DFT results

- La3Y12Sc (P4/mmm), neutral La vacancy (site 2 of 2), 32-atom cell, from the pure elements: PET-MAD-S 1.6 (machine-learned potential) defect formation energy 2.0 eV
- tetragonal CoLaBC (No. 129), neutral B vacancy (V_{B}), 32-atom supercell, referenced to the pure elements: PET-OMat-S (machine-learned potential) defect formation energy -1.3 eV
- orthorhombic MoNbSi (No. 62), neutral Si vacancy (V_{Si}), 24-atom supercell, referenced to the pure elements: r2SCAN+SOC (remark: doubtful: it includes the strain energy of another functional's geometry) defect formation energy 3.1 eV
- tetragonal In2SbTe (No. 123), neutral Te vacancy (V_{Te}), 32-atom supercell, referenced to the pure elements: DFT (r2SCAN) (remark: doubtful) defect formation energy 1.5 eV
- hexagonal ZnAuLa2Si2 (No. 187), neutral La vacancy (V_{La}), 24-atom supercell, referenced to the pure elements: TM (remark: doubtful: it includes the strain energy of another functional's geometry) defect formation energy 4.4 eV
- hexagonal GaInS2 (No. 186), neutral Ga vacancy (V_{Ga}), 32-atom supercell, referenced to the pure elements: r2SCAN+D3(BJ) defect formation energy 2.9 eV
- monoclinic AuPd (No. 12), neutral Au vacancy (V_{Au}), 36-atom cell, Pd-rich growth conditions: r2SCAN+D3(BJ)-ATM (remark: doubtful: it includes the strain energy of another functional's geometry) defect formation energy 1.3 eV
- triclinic AlZn3Sr3 (No. 2), neutral Zn-on-Sr antisite defect (Zn_{Sr}) (7-fold site), 28-atom supercell, referenced to the pure elements: DFT-PBEsol defect formation energy 0.9 eV
- tetragonal Cu4PdSr2Sb3 (No. 115), neutral Ar at an interstitial site (Ar_{i}), 30-atom supercell, referenced to the pure elements: PET-OMat-S (machine-learned potential) defect formation energy 3.6 eV
- orthorhombic Al5NiPdCa (No. 44), neutral Ca vacancy (V_{Ca}), 32-atom supercell, referenced to the pure elements: r2SCAN-L (remark: doubtful: it includes the strain energy of another functional's geometry) defect formation energy 3.3 eV
- tetragonal CuHf4S8 (No. 119), neutral S vacancy (V_{S}) (4-fold site), 26-atom supercell, referenced to the pure elements: DFT-PBEsol defect formation energy 3.9 eV
- trigonal SnTiZrS6 (No. 156), neutral H at an interstitial site (H_{i}), 36-atom supercell, referenced to the pure elements: r2SCAN+D3(BJ) defect formation energy 1.7 eV